First-principles data

Task: estimate the r²SCAN result for a neutral selenium vacancy in a sheet of Sn3S4Se2 (calculated in a cell of 36 atoms) (remark: doubtful).
Answer: electron work function 4.92 eV

Task: estimate the HSE result for AuAl8 (space group I4/mmm).
Answer: electronic density of states near the Fermi level (within about 0.2 eV) 0.276 states/eV per atom

Task: estimate the r²SCAN result for the (010) face of Sc2InAl2N5 (space group Imm2) (4.4 Å slab).
Answer: calculated band gap 2.02 eV

Task: estimate the HSE result for a neutral gold antisite on the gallium site (site 1 of 2) in V12AuGa3 (space group Pmmm) (32-site supercell, all Δμ = 0 relative to the elemental phases) (remark: doubtful: it includes the strain energy of another functional's geometry).
Answer: formation energy 0.49 eV

Q: What does HSE give for substitutional gallium on the germanium site in germanium ditelluride (space group I-4) (site fraction 1/10)?
A: The calculated highest occupied to lowest unoccupied eigenvalue gap is 0.000 eV.

Task: estimate the HSE result for a neutral O interstitial in Ba2TiSe4 (space group P21/m) (28-atom cell, from the pure elements) (remark: doubtful: it includes the strain energy of another functional's geometry).
Answer: formation energy -1.11 eV

Task: estimate the GGA-PBEsol result for the (001) face of gallium monoxide (space group P41212) (11.2 Å slab).
Answer: surface energy per unit area 1.61 J/m^2

Task: estimate the MN15-L result for Cu substituting for Cr in beta-Cr2N (space group P-31m) (1 in 18).
Answer: electronic density of states near the Fermi level (within about 0.4 eV) 0.946 states/eV per atom

Task: estimate the r²SCAN result for substitutional germanium on the phosphorus site in a sheet of CaPS3 (site fraction 1/6) (remark: doubtful: the cell's symmetry or starting geometry may have kept it from a lower structure).
Answer: EA 6.38 eV

Q: What does r²SCAN give for Hf2GaBi3 (space group P-4m2)?
A: The unit-cell parameter a is 4.045 angstrom and the lattice constant c is 8.834 angstrom.

Q: What does rev-vdW-DF2 give for Bi3GaS3Te2Se (space group Pm)?
A: The mixing energy relative to Bi3GaS3Te3 and Bi3GaS3Se3 in the Pm structure is 0.325 meV per atom.

Task: estimate the r²SCAN result for substitutional scandium on the titanium site in Ti6Co7Al16 (space group Fm-3m) (site fraction 1/6).
Answer: electronic density of states near the Fermi level (within about 0.4 eV) 0.551 states/eV per atom, DOS spin polarization near EF -10.99 %, total spin moment per cell 4.28 μ_B and maximum spin magnetic moment on a single atom 0.459 μ_B

Task: estimate the r²SCAN result for Hf6AlAs2 (space group P-62m).
Answer: D_calc 11.83 g/cm³, average nearest-neighbor distance 2.766 angstrom, unit-cell parameter a 7.251 angstrom, lattice constant c 3.847 angstrom and average nearest-neighbor distance around Hf (CN = 11) 3.039 angstrom

Q: What does r²SCAN+D3(BJ) give for substitutional sulfur on the tin site in antiperovskite Ba3SnO (space group Pm-3m) (site fraction 1/7)?
A: The substitutional energy is -0.66 eV.

Q: What does r²SCAN give for a film, in (10-10) orientation, of CaAuSb (approximately 8 Å thick, with In on the outermost Au sites)?
A: The electronic density of states near the Fermi level (within about 0.2 eV) is 0.571 states/eV per atom.

Task: estimate the r²SCAN result for the (100) face of TaFe2Pt (space group I-4m2) (5.6 Å slab).
Answer: electron work function 4.57 eV

Task: estimate the BEEF-vdW result for TlO3Br (space group R3m).
Answer: calculated band gap 3.68 eV

Task: estimate the DD-RSH-CAM result for substitutional lanthanum on the scandium site in Sc3MoO6 (space group R-3) (site fraction 1/12).
Answer: calculated max. energy gap near EF 3.748 eV, calculated highest occupied to lowest unoccupied eigenvalue gap 3.748 eV, total spin moment per cell 12 μ_B and maximum spin magnetic moment on a single atom 1.965 μ_B

Q: What does GGA-PBEsol give for Br substituting for Te in Ba2AuTe2F2 (space group P-4m2) (1 in 8)?
A: The electronic density of states near the Fermi level (within about 0.4 eV) is 0.368 states/eV per atom.

Q: What does DD-RSH-CAM give for B substituting for N (site 2 of 2) in AgC4N3 (space group Ima2) (5.56% B) (remark: doubtful)?
A: The calculated max. energy gap near EF is 3.386 eV.

Task: estimate the HISS result for Hf3PAs (space group Cmcm).
Answer: volume per atom 19.3 Å3/atom

Q: What does GGA-PBEsol give for substitutional copper on the nickel site in HfNi2As2 (space group P-3m1) (site fraction 1/12)?
A: The electronic density of states near the Fermi level (within about 0.4 eV) is 0.568 states/eV per atom.

Task: estimate the HISS result for FeRu3Co2Ni2 (space group Fmm2).
Answer: electronic density of states near the Fermi level (within about 0.4 eV) 0.353 states/eV per atom, DOS spin polarization near EF -14.99 % and maximum spin magnetic moment on a single atom 3.278 μ_B

Q: What does PBEsol+DMFT give for a neutral cobalt self-interstitial in SrCo2GeP (space group I4mm) (calculated in a cell of 25 atoms)?
A: The largest screened d-shell local moment in the paramagnetic phase is 0.152 μ_B and the highest instantaneous on-site magnetic moment of the d electrons is 1.396 μ_B.